First-principles data

We ran PBEsol on InAl3Sb4 [P-43m] (at 1 GPa) and found that its volume is 30.0 Å³/atom. When Au5Pd [P4/mmm] is calculated with MACE-MPA-0 (machine-learned potential), the volume is 17.6 Å³/atom. We ran MACE-MPA-0 (machine-learned potential) on NbRu2Ni [#123] and found that its lowest optical phonon at the zone centre (negative if imaginary) is 111.9 cm⁻¹. When KZrAsO5 [#15] is calculated with PBEsol, the lowest optical phonon at the zone centre (negative if imaginary) is 69.50 cm⁻¹, the mean electronic relative permittivity is 3.667 and the long-wavelength refractive index (mean over directions) is 1.915. We ran HSE06 on Hf2N2O [#12] and found that its volume is 13.5 Å³/atom. We ran r2SCAN+rVV10 on Y3RuNi2 [#123] and found that its density of states within about 0.2 eV of the Fermi level is 0.531 states/eV per atom. When AgTeO [#1] (-2% biaxial strain in the (001) plane) is calculated with r2SCAN-L, the volume is 20.3 Å³/atom. When L12 Fe3Ga [#221] (+2% biaxial strain in the (001) plane, other dimensions held) is calculated with HSE03, the density of states within about 0.2 eV of the Fermi level is 0.484 states/eV per atom, the spin polarisation near the Fermi level is -45.67 %, the largest spin moment on one atom is 3.125 μB, the energy relative to the unstrained cell is -2.966 meV/atom and the mean in-plane stress, positive in tension is 0.931 GPa. When unstrained Fe3Ga (Fm-3m) is measured, the ordered moment is 1.5 μB (for Fe, 298 K, site A). We ran r2SCAN on RhPd [#187] (remark: doubtful: a missing or small moment may come from starting with too little spin, or none) and found that its density of states within about 0.2 eV of the Fermi level is 2.052 states/eV per atom, its mean Fermi velocity is 2.649 10⁵ m/s, its Drude plasma energy (mean over directions) is 6.251 eV, its Drude plasma energy (in the basal plane) is 6.183 eV, its Drude plasma energy (along c) is 6.385 eV and its resistivity times mean free path, ρλ (mean over directions) is 4.978 10⁻¹⁶ Ω m². When BaCu2O2 [#141] (at 9 GPa) is calculated with HSE06, the theoretical smallest direct gap is 2.770 eV. When Bi3S3O2 [#139] (+2.4% biaxial strain in the (001) plane, other dimensions held) is calculated with r2SCAN+D4, the energy relative to the unstrained cell is 15.96 meV/atom and the mean in-plane stress, positive in tension is 4.877 GPa. We ran LDA on InGa2B2As5 [#160] (at 1.5 GPa) and found that its volume is 19.4 Å³/atom. We ran HISS on ordered AlP0.6As0.4 [#44] and found that its theoretical band gap is 2.34 eV. When Na2AlI3 [#71] is calculated with r2SCAN (remark: doubtful), the electron effective mass is 0.32 m_e. We ran HSE06 on Ru2CuAl [P4/mmm] and found that its density of states within about 0.2 eV of the Fermi level is 0.440 states/eV per atom and its mean Fermi velocity is 6.577 10⁵ m/s. When CoFe2Cu2 [#10] is calculated with EAM (force field), the volume is 11.8 Å³/atom. We ran optPBE-vdW on Ba2PbSnSe3S [#6] and found that its volume is 32.6 Å³/atom. We ran PBEsol on Ca2SnO4 [#55] (at 6 GPa) (remark: without LO-TO splitting) and found that its highest zone-center phonon is 623 cm-1. We ran r2SCAN on InGaAlAs3 [#9] (on the lattice of InGaAlP3) (remark: without LO-TO splitting) and found that its highest zone-center phonon is 414 cm-1. We ran r2SCAN on In2Al2N3Sb [#6] and found that its lowest optical phonon at the zone centre (negative if imaginary) is 66.39 cm⁻¹. When HfSnSe3Te [#156] is calculated with HSE06, the density of states within about 0.2 eV of the Fermi level is 0.057 states/eV per atom. When B4N3P [Cm] is calculated with PBEsol (remark: without LO-TO splitting), the highest zone-center phonon is 1057 cm-1. When CdSnF6 [#225] is calculated with r2SCAN, the static dielectric constant is 4.9. We ran LDA on ordered VSi0.25Ge0.75 [#146] and found that its theoretical band gap is 0.00 eV.